First-principles data

Rb₂ClF [P4/mmm] by PBEsol+D3 (remark: doubtful: the cell and its end members may not have kept one structure) -> mixing enthalpy with respect to Fm-3m RbCl and Fm-3m RbF 111.7 meV atom⁻¹